Computed values

r2SCAN+SOC run on monoclinic Pd4Cu3In2 in C2/m, No. 12, (001)-oriented surface, 15.9 Å thick film finished: workfunction = 4.39 eV
DFT (LDA) run on AgSnCl3 in R-3 (remark: doubtful: it includes the strain energy of another functional's geometry) finished: formation energy = -0.83 eV atom⁻¹
DFT-PBEsol run on trigonal ZnIr2Sn2 in P-3m1, No. 164 finished: frequency of the lowest Γ-point optical mode (negative values denote imaginary frequencies) = 76.76 1/cm
DFT-HSE06 run on rhombohedral Pd2AgCuIn in R3m, No. 160, (11-20)-oriented surface, 7.2 Å thick film (remark: doubtful: the k-mesh, or the interpolation on it, may be too coarse) finished: workfunction = 4.29 eV